1. AgCuHgSiSe4 (I-4, no. 82): GW (G₀W₀@HSE06) quasiparticle weight at the valence band maximum 0.75, Z(CBM) 0.79
2. half-Heusler LuNiSb: GW (G₀W₀@r²SCAN) quasiparticle weight at the valence band maximum 0.77, Z(CBM) 0.72
3. Cu2InAlTe4 (I-4): GW (G₀W₀@r²SCAN) quasiparticle weight at the valence band maximum 0.73, Z(CBM) 0.78
4. Cu2MgSnTe4 (I-4, no. 82): GW (G₀W₀@HSE06) quasiparticle weight at the valence band maximum 0.75, Z(CBM) 0.77